Simulation summary

formula & case & method & remark & result \\
\hline
thermal ALD of NiSi2 on Si-terminated NiSi2(111) from Ni(CH2CHCH2)Cp, then SiH4, then H2 & doses: 10 Pa for 2 s then 100 Pa for 10 s then 100 Pa for 10 s, with 5 s purges & a mean-field microkinetic model on RPBE//rev-vdW-DF2 (worse than guessing on published processes) & this model missed its lab check; growth from the precursor alone may be false; the model has no sink for the precursor's carbon, so any that stays limits growth; no growth of NiSi2, with solid SiC favoured; that may be false, as this functional puts deposition too far uphill & net Ni GPC at 100 °C 0.00 atoms/nm²; net Si GPC at 100 °C 0.00 atoms/nm² \\
thermal ALD of Ni2Si on Ni-terminated δ-Ni2Si(100) (axes b < a < c) from Ni(Me-amd)2, then SiCl4, then H2 & doses: 10 Pa for 2 s then 100 Pa for 10 s then 100 Pa for 10 s, with 5 s purges, Me-amd: N,N'-dimethylacetamidinate & a mean-field microkinetic model on RPBE//rev-vdW-DF2 (worse than guessing on published processes) & this model missed its lab check; growth from the precursor alone may be false; the precursor already loosens a ligand as it lands; the model has no sink for the precursor's carbon, so any that stays limits growth; unlimited, CVD-like growth from an endless supply of gas, off the film's composition & net Ni GPC at 100 °C 1900 atoms/nm²; net Si GPC at 100 °C 0.00 atoms/nm²; net Ni GPC at 200 °C 160000 atoms/nm²; net Si GPC at 200 °C 0.00 atoms/nm²; net Ni GPC at 300 °C 140000 atoms/nm²; net Si GPC at 300 °C 0.00 atoms/nm² \\
NiSi-on-NiSi(111) ALD (thermal, Ni/Si-terminated starting surface, Ni(tmeda)Cl$_2$ → SiH$_4$ → H$_2$) & doses: 10 Pa for 2 s then 100 Pa for 10 s then 100 Pa for 10 s, with 5 s purges, tmeda: tetramethylethylenediamine & a mean-field microkinetic model on RPBE//rev-vdW-DF2 (worse than guessing on published processes) & this model missed its lab check; growth from the precursor alone may be false; the model has no sink for the precursor's carbon, so any that stays limits growth; some by-products' volatility is assumed; the precursor may be bound too weakly, as this method favours another spin; no growth of NiSi; that may be false, as this functional puts deposition too far uphill & net Ni GPC at 100 °C 0.00 atoms/nm²; net Si GPC at 100 °C 0.00 atoms/nm² \\